1. Cu2ZnGeTe4 in I-4, +1% biaxial strain in the (110) plane, other dimensions held: HSE06 theoretical smallest direct gap 0.795 eV, energy relative to the unstrained cell 2.033 meV/atom, mean in-plane stress, positive in tension 1.161 GPa
2. CuAgCdSiS2Te2 in C2: HSE06 density 5.201 g/cm³, mean distance to the nearest neighbour 2.387 Å, lattice constant a 8.271 Å, lattice constant b 11.43 Å, lattice constant c 5.867 Å, β of the conventional cell 133.4 °
3. HfTiNi2Ge2 in R3m: r2SCAN volume 15.6 Å³/atom
4. Hf₂Mn in I4/mmm, tetragonal: AM05 formation energy -0.06 eV/atom